| crystal | method | result |
|---|---|---|
| Y₃TaO₇(110)/GeSb₂Te₄(0001) heterojunction | r2SCAN+rVV10 with HSE06 band edges | valence offset (film less substrate) -3.02 eV |
| Pnma SrCaGe(001) on F-43m BAs(110) | r2SCAN+rVV10 with HSE06 band edges | valence offset (film less substrate) 0.29 eV; conduction offset (film less substrate) -0.61 eV |
| Nb₄AlC₃(0001)/Ta₃AlC₂(0001) | r2SCAN+rVV10 | work of separation 5.92 J/m²; shortest distance across 3.02 Å; contact potential -0.47 eV |
| monoclinic HfZrO₄(001) [ferroelectric hafnia (100)]/LiCl(100) heterojunction | r2SCAN+rVV10 with HSE06 band edges | valence offset (film less substrate) 0.11 eV; conduction offset (film less substrate) -2.06 eV |